{"compound": "TiAu", "space_group": "P-6m2", "system": "superlattice with 3/3 periodicity", "method": "DFT (LDA)", "electronic density of states near the Fermi level (within about 0.4 eV) [states/eV per atom]": 0.893}
{"compound": "TaSiC2", "space_group": "P6_3mc", "method": "rSCAN", "electronic density of states near the Fermi level (within about 0.4 eV) [states/eV per atom]": 0.311}